{"compound": "initially clean Al(111) after adsorption of 14.5 H atoms per nm²", "system": "A = 0.83 nm² per surface cell", "method": "r²SCAN+rVV10", "remark": "a rebuilt layer, which a real surface needn't reach; from a provisional projection", "ICOHP averaged over the bonds from added H to its Al neighbours (2 bonded, one or more over 0.6 Å higher than the H) [eV]": -3.04, "H–Al bond order ⟨ICOBI⟩ for added H with 2-fold Al coordination and at least one bonded Al more than 0.6 Å above it": 0.42}